Calculated properties

At the PBE0 level, sodium lanthanum titanate (space group P4/mmm) (at p = 12 GPa) shows a calculated smallest valence-to-conduction band gap at the same k-point of 4.532 eV.
According to DFT (PBE), rubidium aluminate (space group Fd$\bar{3}$m) (biaxially strained by +3% in the (110) plane, cell otherwise fixed) has a calculated smallest valence-to-conduction band gap at the same k-point of 3.009 eV.